DFT results

Within HSE06, fluorine substituting for oxygen in amorphous InGaZnO4 with a low density of 5.53 g/cm³ (at an O site originally bonded to Ga at 1.83 Å, Zn at 1.98 Å, In at 2.16 Å, Zn at 2.49 Å) (remark: a learned potential made the glass; not checked against measurements; one site in one model; in a larger cell the conduction band may take its electrons) is found to have a transition level ε(+/-) measured down from the CBM of -0.59 eV.